Na3CrF6 [P21/c] was studied in DFT-HSE06, where its calculated band gap equals 6.02 eV.
Within DFT-r2SCAN, triclinic Cs8Mg4CrO4(SeO4)7·24H2O [P1] is found to have a magnetic moment of 0.00 μB per atom.
Within DFT-r2SCAN, a dilute Sc solute in ScZr15Si16 [Cm] is found to have a heat of solution of the dopant of -1.68 eV, a heat of solution of the dopant at saturation of 0.05 eV, a change of volume by one atom of the dopant of 0.3 Å³ and a binding energy of the dopant with a vacancy of 0.02 eV.
the cubic ZrWTc2 (110) surface [Fm-3m] was studied in DFT-r2SCAN, where its surface energy equals 2.77 J/m².
Within an optimally tuned hybrid with spin-orbit coupling, Na3Sr3GaAs4 [P63mc] is found to have a calculated band gap of 1.30 eV.
the L12 Ni3Sn (221) surface (spin-unpolarized) was studied in DFT-r2SCAN, where its work function equals 4.48 eV.
Within r2SCAN+U, matsubaraite (Sr4Ti5Si4O22) [C2/m] is found to have a shear modulus of 64 GPa and a Young's modulus of 166 GPa.
monoclinic Tm2Si2O7 [C2/m] was studied in DFT-HSE06, where its density equals 6.07 g/cm³ and its energy above competing phases equals -24 meV/atom. When Tm2Si2O7 (C2/m) is measured, the density is 5.91 g/cm³ (type C (monoclinic), powder, X-ray density).